DFT results

Task: estimate the CCSD(T)//ωB97X-D3(BJ) result for the capture of a free electron by vapor-phase SiH3(NiPr2) with dissociation to SiH3⁻ + NiPr2 (remark: not checked against measurements).
Answer: thermochemical onset at 0 K 2.38 eV

Q: What does CCSD(T)//ωB97X-D3(BJ) give for the gas-phase electron-impact dissociative ionization CF3CH2CH3 + e⁻ → CH3⁺ + CF3CH2 + 2e⁻ (parent molecule: 1,1,1-trifluoropropane)?
A: The thermochemical onset at 0 K is 13.78 eV.